compound	system	method	remark	result
the reactant complex of the gas-phase abstraction Co(tmeda)Cl2 + OH → Co(CH3N(CH3)CH2CHN(CH3)CH3)Cl2 + H2O	triplet; tmeda: tetramethylethylenediamine	ωB97X-D3(BJ)	spin-contaminated	entropy at 298 K and 1 bar relative to the separated reactants -177.2 J/(mol K); Co-O distance (additional bond between the two reactants) 1.77 Å; Co-O Mayer bond order (additional bond between the two reactants) 1.09; total Hirshfeld charge on the first reactant's atoms 0.20 e; net spin population on the first reactant's atoms 1.89
reactant complex (RC) of the protolysis AlH(CH3)2(g) + PH3(g) → Al(CH3)2(PH2)(g) + H2(g)	spin-zero state	ωB97X-D3(BJ)	-	entropy at 298 K and 1 bar relative to the separated reactants -139.2 J/(mol K); total Hirshfeld charge on the first reactant's atoms -0.28 e
reactant complex (RC) of the protolysis IrClF5(g) + HCl(g) → IrCl2F4(g) + HF(g)	quartet state	ωB97X-D3(BJ)	-	entropy at 298 K and 1 bar relative to the separated reactants -126.2 J/(mol K); Cl-Cl distance (additional bond between the two reactants) 2.57 Å; Cl-Cl Mayer bond order (additional bond between the two reactants) 0.47; total Hirshfeld charge on the first reactant's atoms -0.10 e; net spin population on the first reactant's atoms 2.41
reactant complex (RC) of the protolysis TiBr4(g) + CH3CH2OH(g) → Ti(CH3CH2O)Br3(g) + HBr(g)	spin-zero state	ωB97X-D3(BJ)	-	entropy at 298 K and 1 bar relative to the separated reactants -146.9 J/(mol K); total Hirshfeld charge on the first reactant's atoms -0.21 e
the product complex of the gas-phase ligand exchange RhCl(CO)2 + In(CH3)3 → Rh(CH3)(CO)2 + In(CH3)2Cl	singlet	ωB97X-D3(BJ)	-	entropy at 298 K and 1 bar relative to the separated reactants -196.4 J/(mol K); Rh-In distance (additional bond between the two reactants) 2.65 Å; Rh-In Mayer bond order (additional bond between the two reactants) 0.34; total Hirshfeld charge on the first reactant's atoms -0.03 e
intermediate in the homogeneous gas-phase conversion of Ta(OH)3Cl2 and H2O into Ta(OH)4Cl and HCl via protolysis	singlet, whose only reacting bonds are the old H-O and the new Ta-O, off the path	ωB97X-D3(BJ)	-	entropy at 298 K and 1 bar relative to the separated reactants -149.1 J/(mol K); total Hirshfeld charge on the first reactant's atoms -0.12 e
product complex of the gas-phase ligand exchange Rh(acac)(cod) + AlCl3 → Rh(cod)Cl + Al(acac)Cl2	singlet; acac: acetylacetonate, cod: 1,5-cyclooctadiene	ωB97X-D3(BJ)	-	entropy at 298 K and 1 bar relative to the separated reactants -175.8 J/(mol K); Rh-Cl distance (additional bond between the two reactants) 2.41 Å; Rh-Cl Mayer bond order (additional bond between the two reactants) 0.50; total Hirshfeld charge on the first reactant's atoms 0.22 e
the reactant complex of the gas-phase reaction MoH2Cp2 + Si(OH)3(Si(OH)3) → MoH(Si(OH)3)Cp2 + SiH(OH)3	singlet; second reactant: a molecular model of an oxygen vacancy, which is an Si-Si bond; surface modeled: silica	ωB97X-D3(BJ)	-	entropy at 298 K and 1 bar relative to the separated reactants -180.7 J/(mol K); total Hirshfeld charge on the first reactant's atoms 0.16 e